formula; symmetry; system; theory; vacuum work function [eV]; lab value
Sc2GaAs(101) slab; Cmcm; -; r2SCAN meta-GGA; 4.0; -
L12 YAl3(210) slab; -; -; r2SCAN meta-GGA; 3.4; -
TiCoB3(131) slab; Cmcm; without spin polarization; r2SCAN meta-GGA; 4.8; -
karelianite (V2O3); -; (11-20)-oriented surface; r2SCAN meta-GGA; 4.3; V2O3 (R-3c): work function = 4.9 eV (average for clean surface)
Ta6B4C5(001) slab; C2/m; -; r2SCAN meta-GGA; 6.2; -
C15 ScAl2(110) slab; -; -; r2SCAN meta-GGA; 4.2; -
Ti3BO(010) slab; Cmcm; -; r2SCAN meta-GGA; 3.9; -
MoAlSi; C2; (201) surface; r2SCAN meta-GGA; 4.6; -